Relaxed structures from a DFT study of Ga on Si's site near the interface of SiO2 on the polar faces of GaN

They can include metastable forms and reference structures, such as a clean host or a free molecule. Learned potentials proposed many of the starting structures, and made any amorphous part.

A periodic cell (Ga80H6N75O73Si32, net moment 1 μB), relaxed in HSE06:
266
Lattice="11.4786 0 0 -0.4415 11.4701 0 0.483 -0.349 25.1699" pbc="T T T"
N 8.475 7.231 0.497
N 2.28 8.81 0.599
N 4.566 11.062 0.57
N 9.369 4.154 0.678
N 6.24 4.909 0.735
N 3.184 5.74 0.75
N 0.102 6.458 0.723
N 5.385 7.982 0.682
N 0.995 3.437 0.843
N 10.707 9.545 0.838
N 7.695 10.324 0.849
N 1.878 0.419 0.854
N 10.307 1.144 0.899
N 7.178 1.909 0.874
N 4.1 2.709 0.966
Ga 8.02 5.433 1.242
Ga 3.702 0.863 1.34
Ga 10.253 7.724 1.271
Ga 7.149 8.514 1.316
Ga 4.059 9.288 1.253
Ga 6.73 0.094 1.365
Ga 8.971 2.402 1.416
Ga 2.745 3.976 1.436
Ga 11.107 4.714 1.355
Ga 4.979 6.214 1.387
Ga 1.837 7.057 1.354
Ga 1.025 10.057 1.351
Ga 0.559 1.668 1.485
Ga 5.876 3.197 1.489
Ga 9.438 10.851 1.494
N 8.052 5.485 3.236
N 6.733 0.107 3.325
N 3.669 0.873 3.322
N 11.133 4.706 3.315
N 4.967 6.24 3.326
N 1.874 7.022 3.309
N 10.242 7.76 3.256
N 7.173 8.517 3.276
N 4.085 9.302 3.251
N 1.002 10.059 3.315
N 0.571 1.661 3.409
N 8.941 2.418 3.369
N 5.862 3.184 3.411
N 2.753 3.962 3.367
N 9.399 10.824 3.415
Ga 9.361 4.222 3.948
Ga 0.095 6.5 3.926
Ga 8.493 7.248 3.931
Ga 5.402 8.033 3.935
Ga 2.334 8.805 3.948
Ga 1.9 0.365 3.966
Ga 10.276 1.151 4.012
Ga 7.177 1.888 3.988
Ga 4.079 2.666 3.984
Ga 0.985 3.455 3.99
Ga 6.308 4.985 3.968
Ga 3.203 5.748 3.965
Ga 10.727 9.527 3.959
Ga 7.616 10.298 3.959
Ga 4.532 11.065 3.962
N 1.886 0.37 5.919
N 7.163 1.901 5.928
N 4.07 2.68 5.939
N 0.986 3.448 5.922
N 9.359 4.23 5.901
N 6.297 4.988 5.917
N 3.22 5.745 5.905
N 0.11 6.504 5.892
N 8.494 7.262 5.896
N 5.416 8.033 5.904
N 2.34 8.814 5.907
N 10.733 9.542 5.908
N 7.621 10.309 5.917
N 4.536 11.077 5.924
N 10.275 1.149 5.96
Ga 3.643 0.882 6.549
Ga 8.928 2.438 6.524
Ga 5.85 3.203 6.543
Ga 11.134 4.713 6.528
Ga 1.896 7.021 6.505
Ga 10.256 7.776 6.54
Ga 9.4 10.806 6.538
Ga 6.746 0.117 6.558
Ga 0.583 1.659 6.557
Ga 2.74 3.976 6.551
Ga 8.044 5.494 6.583
Ga 4.977 6.254 6.571
Ga 7.178 8.533 6.565
Ga 4.104 9.297 6.572
Ga 1.004 10.069 6.571
N 1.922 7.029 8.432
N 6.758 0.127 8.515
N 3.636 0.889 8.501
N 0.597 1.656 8.514
N 8.913 2.443 8.453
N 5.837 3.217 8.492
N 2.71 3.995 8.493
N 11.132 4.7 8.471
N 8.025 5.497 8.548
N 4.983 6.257 8.534
N 10.254 7.785 8.492
N 7.192 8.544 8.529
N 4.122 9.303 8.548
N 1.007 10.079 8.546
N 9.425 10.798 8.488
Ga 10.259 1.161 9.002
Ga 0.151 6.506 8.993
Ga 7.158 1.937 9.118
Ga 4.044 2.716 9.053
Ga 9.363 4.209 9.122
Ga 2.325 8.782 9.131
Ga 4.541 11.121 9.114
Ga 1.898 0.383 9.213
Ga 0.967 3.446 9.179
Ga 6.26 4.972 9.234
Ga 3.208 5.758 9.172
Ga 8.503 7.271 9.194
Ga 5.456 8.012 9.198
Ga 10.739 9.532 9.199
Ga 7.666 10.329 9.157
N 10.226 1.177 10.878
N 3.983 2.751 10.938
N 0.219 6.513 10.858
N 7.121 1.952 11.064
N 9.349 4.203 11.062
N 3.224 5.757 11.099
N 2.368 8.793 11.077
N 7.736 10.363 11.104
N 4.53 11.144 11.101
N 0.89 3.422 11.201
N 6.214 4.95 11.249
N 8.503 7.266 11.171
N 5.481 8.047 11.217
N 10.787 9.481 11.243
N 1.922 0.4 11.267
Ga 4.122 9.332 11.454
Ga 8.917 2.41 11.647
Ga 11.097 4.839 11.594
Ga 6.796 0.157 11.683
Ga 3.737 1.038 11.705
Ga 0.427 1.566 11.689
Ga 5.717 3.115 11.716
Ga 10.344 7.59 11.656
Ga 9.534 10.904 11.662
Ga 2.709 3.989 11.78
Ga 8.015 5.447 11.77
Ga 1.889 6.994 11.772
Ga 7.266 8.619 11.878
Ga 1.095 10.029 11.905
Ga 4.912 6.265 11.952
O 10.626 6.056 13.043
O 10.968 0.343 13.164
O 4.897 2.097 13.205
H 2.712 3.917 13.311
H 1.678 6.95 13.288
O 6.661 -0.131 13.429
O 8.961 2.011 13.414
O 8.189 5.332 13.563
O 1.516 9.786 13.645
O 7.404 8.97 13.667
O 4.807 6.412 13.777
Si 9.841 0.948 14.234
Si 9.612 5.597 14.239
Si 7.085 10.389 14.386
O 8.514 11.144 14.726
Si 4.978 2.467 14.805
O 6.077 3.674 14.895
O 10.162 4.266 14.945
O 3.185 8.104 14.935
Si 2.409 9.52 14.941
O 3.566 10.667 14.965
Si 3.954 6.695 15.118
O 3.534 2.951 15.344
O 2.834 5.515 15.297
O 9.643 6.833 15.285
O 10.607 1.701 15.443
O 5.451 1.234 15.72
O 1.004 3.523 15.668
O 6.121 10.279 15.7
Si 10.917 3.224 15.914
Si 2.507 4.061 15.918
Si 4.76 11.121 15.965
O 7.398 5.856 16.059
Si 6.803 4.332 16.186
O 1.536 9.609 16.283
O 4.815 6.781 16.534
Si 8.547 6.959 16.453
O 7.933 3.314 16.712
O 8.205 8.535 16.661
O 10.504 9.892 16.846
O 5.662 4.457 17.333
O 10.385 3.377 17.452
O 2.624 4.187 17.502
Si 0.499 9.612 17.489
Si 9.03 9.672 17.485
O 4.261 10.877 17.482
O 8.118 10.993 17.675
Si 5.31 5.954 17.863
O 9.144 6.503 17.885
Si 8.864 3.23 18.043
O 0.547 8.184 18.27
O 0.907 10.796 18.53
O 6.638 6.444 18.712
O 8.638 1.843 18.817
Si 2.766 4.92 18.911
O 4.096 5.853 18.922
Si 4.908 -0.094 19.005
Si 8.036 0.359 18.977
O 9.388 9.226 19.006
O 6.447 0.366 19.125
O 8.404 4.383 19.092
Si 8.178 5.99 19.082
O 1.496 5.866 19.228
O 4.006 1.225 19.29
Si 1.021 7.366 19.586
O 2.903 3.701 19.938
Si 1.196 -0.115 20.046
O 4.08 10.129 19.987
O 1.593 1.446 20.179
O 2.286 8.143 20.223
Si 3.068 2.136 20.255
O 8.161 11.117 20.324
Si 9.43 10.13 20.354
O 8.662 6.615 20.487
O 10.716 11.089 20.504
O 11.265 7.227 20.642
Si 2.922 9.461 20.912
O 1.743 10.561 21.048
Si 9.81 7.414 21.308
O 9.434 8.981 21.472
O 3.763 2.194 21.702
O 5.458 0.247 22.346
O 3.39 9.011 22.41
Si 4.727 1.587 22.818
O 9.783 6.887 22.869
O 5.612 8.955 23.014
O 8.37 4.17 23.547
O 11.028 4.58 23.518
O 5.059 5.239 23.542
O 7.196 6.361 23.528
O 1.195 7.583 23.474
O 9.905 2.142 23.602
O 5.704 2.633 23.56
O 2.288 4.884 23.616
O 1.144 0.943 23.667
O 7.704 -0.306 23.822
Si 2.506 8.47 23.803
O 8.056 8.618 23.795
O 9.842 10.549 23.834
Ga 5.504 10.715 23.753
Ga 6.607 4.263 23.927
Ga 0.735 5.87 23.917
Si 8.578 7.085 23.93
O 3.716 7.168 23.865
Ga 5.664 7.307 23.918
O 1.859 10.019 23.936
O 3.706 0.956 23.971
Si 9.81 3.678 24.016
Ga 10.892 0.764 24.103
Si 3.612 5.532 24.159
Si 2.357 0.115 24.259
Si 8.372 10.125 24.262
H 7.66 1.549 25.021
H 1.505 3.062 24.99
H 11.166 9.295 24.991
H 4.686 2.409 25.121

A periodic cell (Ga80H6N75O73Si32, charge -1), relaxed in HSE06:
266
Lattice="11.4786 0 0 -0.4415 11.4701 0 0.483 -0.349 25.1699" pbc="T T T"
N 8.576 7.224 0.524
N 4.626 11.071 0.638
N 9.427 4.143 0.696
N 5.468 7.985 0.745
N 1.946 0.358 0.836
N 6.284 4.928 0.758
N 3.232 5.755 0.797
N 0.172 6.463 0.762
N 10.382 1.134 0.907
N 7.245 1.915 0.898
N 1.063 3.428 0.853
N 10.78 9.545 0.887
N 7.754 10.323 0.895
N 4.159 2.697 0.996
N 2.377 8.787 1.224
Ga 8.077 5.431 1.256
Ga 10.33 7.726 1.327
Ga 4.146 9.302 1.342
Ga 6.775 0.097 1.387
Ga 3.768 0.838 1.379
Ga 9.04 2.392 1.431
Ga 11.167 4.711 1.371
Ga 5.029 6.238 1.424
Ga 7.222 8.51 1.353
Ga 0.647 1.639 1.479
Ga 5.935 3.204 1.497
Ga 2.815 3.981 1.455
Ga 1.89 7.037 1.49
Ga 1.084 10.042 1.483
Ga 9.498 10.845 1.521
N 11.179 4.701 3.337
N 8.107 5.483 3.26
N 10.303 7.76 3.311
N 7.247 8.513 3.32
N 6.794 0.121 3.363
N 3.715 0.872 3.368
N 0.63 1.666 3.413
N 9.001 2.416 3.389
N 5.918 3.186 3.429
N 2.811 3.954 3.393
N 5.02 6.24 3.373
N 4.211 9.319 3.379
N 1.01 10.102 3.445
N 9.446 10.829 3.448
N 1.91 6.956 3.45
Ga 2.398 8.805 3.874
Ga 1.948 0.383 4.027
Ga 10.337 1.152 4.027
Ga 7.235 1.893 4.006
Ga 4.135 2.662 4.002
Ga 1.038 3.457 4.003
Ga 9.412 4.217 3.965
Ga 6.36 4.985 3.988
Ga 3.265 5.73 4.024
Ga 0.136 6.484 3.994
Ga 8.552 7.244 3.965
Ga 5.477 8.029 3.992
Ga 10.761 9.532 4.023
Ga 7.663 10.304 3.984
Ga 4.598 11.077 4.014
N 1.027 3.451 5.946
N 9.403 4.23 5.927
N 6.346 4.987 5.945
N 8.537 7.259 5.935
N 2.384 8.817 5.917
N 1.928 0.388 5.977
N 10.321 1.154 5.984
N 7.211 1.908 5.954
N 4.116 2.686 5.966
N 3.273 5.738 5.964
N 0.14 6.5 5.956
N 5.472 8.026 5.964
N 10.762 9.541 5.97
N 7.664 10.312 5.952
N 4.582 11.094 5.981
Ga 8.972 2.441 6.544
Ga 1.941 7.034 6.512
Ga 6.793 0.123 6.584
Ga 3.688 0.892 6.578
Ga 0.621 1.668 6.59
Ga 5.894 3.206 6.561
Ga 2.781 3.975 6.576
Ga 11.174 4.71 6.561
Ga 8.088 5.492 6.608
Ga 5.027 6.251 6.605
Ga 10.292 7.775 6.581
Ga 7.226 8.536 6.598
Ga 4.138 9.296 6.575
Ga 1.054 10.064 6.576
Ga 9.438 10.815 6.568
N 6.795 0.133 8.544
N 3.667 0.899 8.531
N 8.947 2.448 8.48
N 5.87 3.223 8.517
N 2.738 4 8.519
N 11.162 4.702 8.508
N 1.952 7.033 8.455
N 10.283 7.787 8.533
N 9.455 10.811 8.521
N 0.625 1.666 8.552
N 8.058 5.498 8.581
N 5.019 6.26 8.569
N 7.228 8.55 8.566
N 4.155 9.305 8.57
N 1.039 10.084 8.569
Ga 10.288 1.169 9.033
Ga 0.185 6.511 9.018
Ga 7.189 1.943 9.133
Ga 4.074 2.724 9.065
Ga 2.358 8.786 9.14
Ga 4.571 11.124 9.117
Ga 1.929 0.386 9.222
Ga 1 3.456 9.203
Ga 9.395 4.212 9.15
Ga 3.238 5.766 9.186
Ga 8.533 7.273 9.22
Ga 5.486 8.018 9.214
Ga 10.768 9.54 9.211
Ga 7.699 10.335 9.182
Ga 6.289 4.977 9.258
N 10.251 1.187 10.915
N 4 2.762 10.947
N 0.238 6.519 10.89
N 7.141 1.958 11.082
N 9.371 4.206 11.095
N 3.246 5.767 11.114
N 2.392 8.797 11.093
N 7.757 10.37 11.13
N 4.546 11.153 11.101
N 0.914 3.438 11.229
N 8.523 7.269 11.197
N 5.5 8.051 11.241
N 10.799 9.488 11.246
N 1.941 0.406 11.294
N 6.227 4.961 11.28
Ga 4.145 9.343 11.459
Ga 11.115 4.85 11.626
Ga 6.809 0.161 11.685
Ga 3.76 1.046 11.71
Ga 0.459 1.585 11.68
Ga 8.933 2.414 11.676
Ga 5.734 3.123 11.715
Ga 10.363 7.603 11.672
Ga 9.552 10.905 11.695
Ga 2.737 4.003 11.793
Ga 8.031 5.452 11.786
Ga 1.913 7.002 11.79
Ga 7.282 8.621 11.888
Ga 1.103 10.027 11.892
Ga 4.919 6.279 11.983
O 10.627 6.063 13.08
O 10.91 0.291 13.217
O 4.896 2.085 13.19
H 2.751 3.943 13.322
H 1.709 6.926 13.306
O 6.61 -0.177 13.418
O 8.922 1.992 13.438
O 8.18 5.326 13.58
O 1.427 9.708 13.633
O 7.403 8.949 13.681
O 4.737 6.454 13.812
Si 9.788 0.921 14.265
Si 9.598 5.601 14.261
Si 7.033 10.358 14.388
Si 4.947 2.457 14.784
O 8.426 11.148 14.775
O 6.019 3.683 14.895
Si 2.322 9.511 14.934
O 3.495 10.649 14.886
O 10.141 4.266 14.965
O 3.077 8.087 15.039
Si 3.88 6.689 15.16
O 3.488 2.905 15.312
O 2.789 5.476 15.331
O 9.585 6.831 15.313
O 10.547 1.686 15.473
O 5.433 1.211 15.667
O 0.963 3.483 15.681
O 6.028 10.222 15.668
Si 10.872 3.207 15.931
Si 2.472 4.007 15.92
Si 4.688 11.105 15.89
O 7.306 5.87 16.048
Si 6.738 4.342 16.189
O 1.415 9.705 16.242
Si 8.457 6.965 16.45
O 4.733 6.762 16.581
O 8.084 8.533 16.641
O 7.886 3.338 16.704
O 10.318 9.982 16.703
O 5.6 4.437 17.342
Si 0.286 9.62 17.361
Si 8.885 9.72 17.416
O 4.147 10.918 17.394
O 10.334 3.374 17.467
O 2.624 4.071 17.505
O 7.935 11.009 17.626
Si 5.214 5.916 17.902
O 9.031 6.506 17.887
Si 8.805 3.232 18.043
O 0.196 8.096 17.952
O 0.662 10.74 18.482
O 8.569 1.838 18.796
O 6.537 6.407 18.756
Si 4.777 -0.005 18.898
Si 7.897 0.381 18.939
Si 2.639 4.875 18.886
O 3.986 5.786 18.944
O 9.307 9.302 18.928
O 1.338 5.837 19.018
O 6.308 0.463 19.056
O 8.341 4.375 19.099
Si 8.091 5.979 19.096
O 3.87 1.312 19.159
Si 0.823 7.355 19.254
O 2.136 8.254 19.521
O 3.935 10.217 19.857
Si 1.027 -0.15 20
O 2.684 3.7 19.978
O 1.51 1.38 20.169
Si 2.959 2.128 20.236
Si 9.294 10.16 20.307
O 7.986 11.097 20.274
O 8.615 6.608 20.481
O 11.204 7.304 20.468
Si 2.729 9.37 20.518
O 10.541 11.166 20.486
O 1.551 10.408 20.916
Si 9.783 7.441 21.247
O 9.347 8.993 21.401
O 3.738 2.126 21.634
O 3.098 8.534 21.824
O 5.531 0.342 22.434
Si 4.725 1.657 22.821
O 9.829 6.926 22.804
O 5.456 8.95 23.142
Si 2.485 8.387 23.304
O 1.048 7.668 23.39
O 5.575 2.854 23.495
O 1.213 0.539 23.563
O 10.19 2.178 23.572
O 8.368 3.978 23.584
O 10.993 4.696 23.557
O 2.327 4.987 23.633
O 5.091 5.543 23.613
O 7.326 6.323 23.593
Ga 5.55 10.626 23.731
O 8.144 8.602 23.849
O 7.745 -0.297 23.884
Ga 6.626 4.386 23.936
Ga 5.817 7.433 23.948
O 2.461 9.917 23.882
O 9.873 10.52 23.855
O 3.699 1.062 23.984
Si 9.865 3.668 24.032
Ga 0.751 5.935 23.955
Si 8.693 7.092 23.951
O 3.512 7.33 24.043
Ga 10.993 0.703 24.112
Si 2.522 -0.013 24.246
Si 3.608 5.695 24.232
Si 8.403 10.121 24.303
H 7.718 1.538 25.045
H 1.587 3.085 25.002
H 11.243 9.279 25.038
H 4.714 2.402 25.149

A periodic cell (Ga79H6N75O73Si33), relaxed in r2SCAN:
266
Lattice="11.4786 0 0 -0.4415 11.4701 0 0.483 -0.349 25.1699" pbc="T T T"
N 8.573 7.224 0.517
N 5.465 7.944 0.644
N 4.617 11.046 0.614
N 9.407 4.165 0.681
N 6.267 4.921 0.731
N 0.164 6.483 0.717
N 1.927 0.389 0.826
N 1.049 3.448 0.831
N 3.216 5.772 0.793
N 10.372 1.166 0.894
N 7.231 1.916 0.869
N 10.768 9.565 0.862
N 7.75 10.347 0.865
N 4.148 2.701 0.985
Ga 8.069 5.44 1.267
Ga 10.334 7.744 1.323
Ga 7.241 8.528 1.337
N 2.359 8.805 1.28
Ga 4.13 9.296 1.346
Ga 6.769 0.101 1.387
Ga 3.75 0.837 1.375
Ga 9.025 2.41 1.427
Ga 2.796 3.986 1.449
Ga 11.156 4.732 1.354
Ga 5.01 6.21 1.441
Ga 0.631 1.667 1.486
Ga 5.923 3.192 1.498
Ga 1.858 7.05 1.506
Ga 1.065 10.073 1.478
Ga 9.496 10.872 1.512
N 6.784 0.128 3.347
N 11.168 4.712 3.318
N 8.092 5.49 3.25
N 10.297 7.769 3.296
N 7.234 8.518 3.287
N 3.71 0.869 3.352
N 0.62 1.68 3.411
N 8.988 2.425 3.377
N 5.909 3.19 3.417
N 2.804 3.958 3.381
N 5.014 6.246 3.362
N 1.896 6.954 3.449
N 4.223 9.315 3.355
N 0.994 10.12 3.435
N 9.436 10.84 3.433
Ga 2.387 8.815 3.856
Ga 1.937 0.394 4.032
Ga 10.327 1.162 4.031
Ga 7.227 1.898 4.011
Ga 4.123 2.662 4.005
Ga 1.027 3.47 4.006
Ga 9.405 4.224 3.966
Ga 6.353 4.985 3.999
Ga 3.252 5.731 4.031
Ga 0.122 6.488 4.003
Ga 8.546 7.252 3.96
Ga 5.476 8.032 4.004
Ga 10.752 9.544 4.026
Ga 7.657 10.312 3.981
Ga 4.593 11.078 4.016
N 1.02 3.457 5.942
N 9.397 4.233 5.921
N 6.339 4.988 5.944
N 8.529 7.263 5.923
N 2.379 8.822 5.899
N 7.657 10.313 5.941
N 1.923 0.393 5.975
N 10.314 1.158 5.98
N 7.204 1.908 5.95
N 4.109 2.686 5.96
N 3.269 5.74 5.962
N 0.132 6.503 5.954
N 5.468 8.026 5.959
N 10.755 9.545 5.966
N 4.576 11.093 5.971
Ga 1.936 7.04 6.517
Ga 6.786 0.123 6.591
Ga 3.682 0.893 6.588
Ga 0.615 1.671 6.599
Ga 8.965 2.444 6.552
Ga 5.887 3.205 6.571
Ga 2.775 3.976 6.586
Ga 11.168 4.713 6.572
Ga 8.083 5.495 6.614
Ga 5.021 6.252 6.617
Ga 10.284 7.779 6.587
Ga 7.221 8.539 6.607
Ga 4.13 9.298 6.582
Ga 1.051 10.066 6.583
Ga 9.432 10.818 6.575
N 6.79 0.13 8.546
N 3.664 0.897 8.535
N 8.943 2.447 8.482
N 5.866 3.22 8.52
N 2.734 3.998 8.523
N 11.159 4.7 8.513
N 1.95 7.035 8.455
N 10.279 7.785 8.533
N 9.451 10.811 8.522
N 0.622 1.664 8.555
N 8.055 5.496 8.58
N 5.015 6.259 8.573
N 7.224 8.548 8.568
N 4.151 9.304 8.565
N 1.037 10.082 8.573
Ga 10.285 1.168 9.046
Ga 0.184 6.511 9.027
Ga 7.186 1.94 9.146
Ga 4.07 2.721 9.081
Ga 4.566 11.12 9.133
Ga 1.925 0.386 9.239
Ga 0.997 3.452 9.22
Ga 9.392 4.209 9.162
Ga 3.234 5.764 9.198
Ga 8.532 7.271 9.229
Ga 5.481 8.019 9.228
Ga 2.358 8.785 9.155
Ga 10.765 9.538 9.222
Ga 7.696 10.334 9.193
Ga 6.286 4.974 9.268
N 10.247 1.182 10.925
N 0.242 6.516 10.896
N 3.997 2.759 10.959
N 7.14 1.952 11.093
N 9.37 4.2 11.104
N 3.243 5.761 11.122
N 2.394 8.79 11.106
N 7.755 10.361 11.138
N 4.547 11.149 11.112
N 0.916 3.43 11.245
N 8.525 7.259 11.201
N 1.94 0.401 11.306
N 6.226 4.955 11.285
N 5.5 8.046 11.251
N 10.798 9.483 11.254
Ga 4.146 9.341 11.495
Ga 11.119 4.843 11.638
Ga 6.809 0.155 11.703
Ga 3.761 1.042 11.738
Ga 0.451 1.574 11.717
Ga 8.931 2.409 11.695
Ga 5.733 3.117 11.729
Ga 10.365 7.595 11.69
Ga 9.55 10.899 11.707
Ga 2.738 3.999 11.813
Ga 8.028 5.445 11.797
Ga 1.913 6.995 11.81
Ga 7.286 8.608 11.896
Ga 1.101 10.022 11.903
Ga 4.919 6.271 11.992
O 10.633 6.055 13.087
O 10.93 0.294 13.227
O 4.904 2.046 13.194
H 2.765 3.947 13.337
H 1.715 6.909 13.319
O 6.176 11.257 13.431
O 8.91 1.972 13.455
O 8.177 5.314 13.59
O 1.408 9.689 13.644
O 7.431 8.911 13.692
O 4.755 6.434 13.819
Si 9.793 0.907 14.281
Si 9.602 5.585 14.267
Si 7.053 10.322 14.398
Si 4.962 2.431 14.788
O 3.516 10.636 14.849
O 8.447 11.117 14.783
O 6.031 3.665 14.878
Si 2.333 9.501 14.928
O 10.142 4.242 14.962
O 3.084 8.073 15.034
Si 3.891 6.676 15.165
O 3.501 2.874 15.316
O 9.606 6.818 15.319
O 2.807 5.457 15.351
O 10.547 1.667 15.496
O 5.463 1.188 15.673
O 0.972 3.468 15.68
O 6.043 10.183 15.675
Si 10.88 3.194 15.938
Si 2.487 3.98 15.925
Si 4.706 11.077 15.871
O 7.322 5.853 16.05
Si 6.749 4.322 16.177
O 1.451 9.715 16.254
Si 8.471 6.952 16.45
O 4.747 6.765 16.585
O 8.096 8.522 16.634
O 7.891 3.309 16.698
O 10.343 9.971 16.708
O 5.602 4.421 17.327
Si 0.315 9.613 17.364
Si 8.902 9.705 17.411
O 4.144 10.877 17.369
O 10.342 3.37 17.475
O 2.639 4.023 17.515
O 7.949 10.995 17.621
Si 5.221 5.901 17.895
O 9.047 6.499 17.893
Si 8.809 3.212 18.04
O 0.236 8.088 17.958
O 0.689 10.72 18.504
O 8.577 1.818 18.807
O 6.542 6.395 18.754
Si 4.771 -0.01 18.858
Si 7.899 0.36 18.933
Si 2.652 4.85 18.882
O 3.995 5.767 18.943
O 9.319 9.276 18.928
O 6.305 0.452 19.041
O 1.348 5.811 19.006
O 3.857 1.312 19.091
O 8.336 4.357 19.096
Si 8.094 5.962 19.088
Si 0.841 7.329 19.258
O 2.154 8.211 19.594
O 3.919 10.237 19.852
Si 1.024 -0.166 20.017
O 2.696 3.688 19.995
O 1.522 1.361 20.188
Si 2.97 2.109 20.202
Si 9.296 10.136 20.308
O 7.973 11.06 20.274
O 8.6 6.588 20.487
O 11.207 7.259 20.462
Si 2.735 9.38 20.534
O 10.532 11.161 20.492
O 1.532 10.384 20.955
Si 9.789 7.408 21.23
O 9.373 8.965 21.406
O 3.802 2.067 21.578
O 3.18 8.617 21.877
O 5.482 0.229 22.486
Si 4.732 1.61 22.802
O 9.828 6.841 22.788
O 0.988 7.69 23.298
Si 2.413 8.441 23.285
O 5.597 8.722 23.336
O 5.594 2.865 23.424
O 11.081 4.608 23.54
O 1.198 0.682 23.557
O 9.983 2.181 23.587
O 8.399 4.229 23.554
O 2.363 5.047 23.571
O 7.268 6.495 23.632
O 5.119 5.799 23.698
O 8.291 8.64 23.826
Ga 5.54 10.53 23.776
O 9.892 10.607 23.818
O 7.273 11.124 23.813
Ga 0.74 5.953 23.903
O 2.369 9.965 23.883
O 3.686 1.108 23.981
Si 9.849 3.71 24.026
Ga 6.629 4.329 23.952
Si 8.744 7.12 23.953
Ga 10.97 0.795 24.1
Si 5.895 7.343 24.051
O 3.404 7.425 24.117
Si 2.481 0.054 24.238
Si 3.558 5.808 24.262
Si 8.44 10.163 24.273
H 7.715 1.533 25.014
H 1.571 3.09 24.977
H 11.236 9.302 25.012
H 4.675 2.393 25.139
